Simulation summary

r2SCAN predicts that a (0001)-oriented Fe$_{6}$LiGe$_{4}$ surface (R$\bar{3}$m, #166) has a surface formation energy of 1.36 J/m². r2SCAN+rVV10 predicts that a (041)-oriented Al$_{3}$GaCu$_{2}$P$_{2}$Se$_{4}$ surface (C2, #5) (remark: may be polar) has a surface formation energy of 0.79 J/m². r2SCAN+rVV10 predicts that a (010)-oriented P$_{2}$O$_{5}$ surface (Fdd2, #43) (another termination) has a surface formation energy of 1.17 J/m². r2SCAN predicts that a (100)-oriented LiBC$_{2}$O$_{6}$ surface (C2, #5) has a surface formation energy of 0.66 J/m². r2SCAN+rVV10 predicts that a (210)-oriented Fr$_{2}$Te surface (Fm$\bar{3}$m, #225) has a surface formation energy of 0.28 J/m². r2SCAN gives a (01$\bar{1}$2)-oriented Cr$_{3}$RbO$_{8}$ surface (P$\bar{3}$, #147) a surface formation energy of 0.39 J/m². r2SCAN+rVV10 gives a (001)-oriented Ti$_{2}$BaTe$_{4}$ surface (P2/m, #10) (remark: perhaps lowered by a distortion) a surface formation energy of 0.45 J/m². r2SCAN predicts that a (210)-oriented Fe$_{7}$Si surface (Pm$\bar{3}$, #200) has a surface formation energy of 2.24 J/m². r2SCAN predicts that the (110) surface of Nd2TiVO6 (C2/c) (remark: perhaps lowered by a distortion) has a surface formation energy of 1.37 J/m². r2SCAN predicts that a (111)-oriented Fe$_{3}$MnV$_{4}$ surface (P$\bar{4}$m2, #115) has a surface formation energy of 2.56 J/m². r2SCAN gives a (101)-oriented TiPdO$_{4}$ surface (I$\bar{4}$m2, #119) a surface formation energy of 0.90 J/m². r2SCAN gives a (110)-oriented TiGaSbO$_{6}$ surface (P$\bar{4}$2$_{1}$m, #113) a surface formation energy of 1.12 J/m². r2SCAN predicts that a (112)-oriented Co$_{2}$ReWB$_{2}$ surface (Pmn2$_{1}$, #31) (NSP calculation) has a surface formation energy of 3.23 J/m². r2SCAN+rVV10 gives a (13$\bar{3}$)-oriented TlNaBr$_{4}$ surface (P2$_{1}$/c, #14) a surface formation energy of 0.15 J/m². r2SCAN+rVV10 predicts that a (213)-oriented TlRbBr$_{4}$ surface (I4$_{1}$/a, #88) has a surface formation energy of 0.20 J/m². r2SCAN predicts that a (10$\bar{1}$1)-oriented Co$_{9}$NbTa$_{2}$ surface (P$\bar{3}$m1, #164) has a surface formation energy of 2.80 J/m². r2SCAN+rVV10 predicts that a (0001)-oriented W$_{3}$As$_{4}$Se$_{12}$ surface (P31m, #157) (remark: may be polar) has a surface formation energy of 0.18 J/m². r2SCAN+rVV10 predicts that a (110)-oriented SnCs$_{4}$Te$_{4}$ surface (I$\bar{4}$2m, #121) has a surface formation energy of 0.26 J/m². r2SCAN gives a (10$\bar{1}$1)-oriented Zr$_{2}$CuN$_{3}$ surface (P6$_{3}$/mmc, #194) a surface formation energy of 1.70 J/m². r2SCAN predicts that the (10-11) surface of Mn4Co4Ni (P-3m1) has a surface formation energy of 1.93 J/m². r2SCAN+rVV10 predicts that the (10-10) surface of Sc4Zr5S9 (P-6m2) has a surface formation energy of 1.51 J/m². r2SCAN predicts that a (001)-oriented Ni$_{4}$NaO$_{8}$ surface (C2/m, #12) has a surface formation energy of 0.50 J/m². r2SCAN predicts that the (210) surface of NaBaMnRuO6 (F-43m) has a surface formation energy of 0.94 J/m². r2SCAN gives the (331) surface of FeN (F-43m) (remark: may be polar) a surface formation energy of 1.75 J/m².